{"formula": "scandium-doped Hf₀.₅Zr₀.₅O₂, antipolar orthorhombic phase (Pbca), 6.25% of cation sites doped, 1.56% of oxygen sites vacant as compensation", "case": "+3% biaxial strain relative to the polar phase's (111) plane, lowest-energy orientation for this phase, one Hf₁₅Zr₁₅Sc₂O₆₃ SQS cell", "xc": "HSE06 on r²SCAN+rVV10 geometries", "remark": "not checked against measurements", "highest occupied state relative to that of the polar Pca2_1 film (anion alignment) [eV]": -0.03, "CBO with respect to the polar Pca21 film, aligned at the anions [eV]": 0.13}
{"formula": "YAuIn", "sg": "P-62m", "case": "r2SCAN structure", "xc": "HSE06 + Boltzmann transport with a constant mean free path", "remark": "the same calculation in r2SCAN missed its lab check; so anisotropic that a polycrystal's value can lie far from the mean", "nH(295 K) from the magnitude of the mean Hall coefficient [×10²² cm⁻³]": 0.352}